Computed values

2×2 Ga adatom structure of clean GaN(0001), neutral As atom on N's site, 1.05 nm² simulation cell
functional: r2SCAN+rVV10
remark: includes a rearrangement of the surface
mean length of the As atom's bonds to the host (in the fourth atomic layer): 2.39 Å

H-covered 4H-SiC(0001), neutral As atom on Si's site, 0.98 nm² cell
functional: r2SCAN+rVV10
remark: a state is metallic, and so sensitive to the k-mesh
mean length of the As atom's bonds to the host (in the top atomic layer): 1.92 Å
mean length of the As atom's bonds to the host (in the third atomic layer): 1.93 Å
mean length of the As atom's bonds to the host (in the fifth atomic layer): 1.93 Å

clean Si(001)-(2×1) under −1.5% biaxial strain, reaction As (adatom) + Si (top layer) → As (top layer) + Si (adatom) (incorporation of an adatom), 2.29 nm² simulation cell
functional: r2SCAN+rVV10
d_avg(As–host) for the As adatom's bonds: 2.39 Å
average distance from the top-layer As atom to its bonded host neighbors: 2.41 Å